First-principles data

LAK on r²SCAN geometries gives a Zn atom (bonded to 5 O; 3.64 Å from the defect) at an O vacancy holding one H (charge +1; as H on metal; the missing O was bonded to 2 In and 1 Zn; nearest metals In at 2.1 Å, In at 2.1 Å, Zn at 2.7 Å, Zn at 3.6 Å and Zn at 3.6 Å) in reduced-density amorphous InGaZnO4 (ρ = 5.53 g cm⁻³) (remark: such values missed their lab check; a learned potential made the glass) a ⁶⁷Zn C_Q of -14.5 MHz.